Simulation summary

| Crystal | Symmetry | Functional | Result |
|---|---|---|---|
| AgNi<sub>2</sub>Sr<sub>2</sub> | Immm, #71 | DFT (r2SCAN) | distance between nearest nickel atoms 2.43 Å; distance between the nearest nickel and silver atoms 2.69 Å; distance between the nearest strontium and nickel atoms 3.12 Å |
| C<sub>11</sub>H<sub>19</sub>NO<sub>6</sub> | P-1, #2 | r2SCAN+rVV10 | enthalpy of formation -0.50 eV per atom |